First-principles data

HISS gives a HfPd8Al2(010) slab (space group #71) (10.3 Å film) a calculated band gap of 0.0 eV.
PBEsol gives a neutral Al vacancy in IrAlF6 (space group #148) (32-atom cell) a net spin moment of the cell of 3 μB and a largest spin moment on one atom of 0.469 μB.